- TaSnPt2Te8 [P2/m, monoclinic], ε_biax = +1.5% in the (001) plane: vdW-DF-cx computed band gap 0.00 eV
- Si9Ge3N16 [P1, triclinic], ε_biax = -1% in the (100) plane: DFT-r2SCAN (remark: without LO-TO splitting) highest zone-center phonon 1050 cm⁻¹
- BaCdPF [P4/nmm, tetragonal], ε_biax = +4.5% in the (001) plane: MACE-MPA-0 (machine-learned potential) volume 24.4 Å³ per atom
- ζ-FeZn13, ε_biax = +1.6% in the (001) plane: DFT-PBEsol longest distance from Zn to its first shell of neighbours 3.073 Å, strain normal to the (001) plane -1.237 %
- SnGeHf2O6, sheet, +0.5% biaxial strain in its plane: SCAN hole mass (harmonic mean over directions) 1.410 m_e
- In3GaAlP5 [Imm2, orthorhombic], shear strain of +1.8% between the [100] and [010] directions: DFT-PBEsol hole mass (harmonic mean over directions) 0.192 m_e, energy relative to the unstrained cell 0.600 meV/atom, shear stress 0.458 GPa
- CoAgCu2 [C2/m, monoclinic], ε_biax = +1% in the (001) plane: MACE-MPA-0 (machine-learned potential) energy relative to the unstrained cell 1.377 meV/atom, mean in-plane stress, positive in tension 1.618 GPa
- Zn2SeTe [P3m1, trigonal]: Stillinger-Weber (force field) shear modulus (Hill average) 30.88 GPa, Young's modulus (Hill average) 81.48 GPa, elastic constant C11 131.8 GPa, elastic constant C12 62.68 GPa, elastic constant C13 46.56 GPa, elastic constant C33 107.6 GPa